First-principles data

When Ga2SnS [I-42d] is calculated with LDA, the calculated VBM–CBM gap is 0.00 eV.
We ran r2SCAN on Au6TeO6 [R-3] and found that its D_calc is 11.63 g/cc, its mean nearest-neighbour (NN) spacing is 2.026 angstrom, its unit-cell parameter a is 10.37 angstrom, its lattice parameter c is 6.466 angstrom and its average distance from the Au site to its 2 nearest neighbors is 2.095 angstrom.
We ran r2SCAN on MgZn2Ge3As6 [C2] and found that its V/N is 23.2 Å^3/atom.
When ordered Ga1.5Al0.5P0.5As0.5Bi [Pmm2] is calculated with HSE06 (remark: doubtful: it includes the strain energy of another functional's geometry), the formation energy is -0.20 eV per atom.
When W3Ru [Pm-3n] is calculated with PBEsol, the V/N is 15.3 Å^3/atom.
We ran r2SCAN on BaPdP2 [Cmcm] and found that its V/N is 21.3 Å^3/atom.
When CaIrMnSi2 [I-4m2] is calculated with PBEsol, the S-wave velocity of the polycrystalline material is 3.255 km/s and the θD from the mean sound velocity is 426.9 K.
We ran PBEsol on Ag2ZnI4 [P-42m] and found that its V/N is 34.4 Å^3/atom.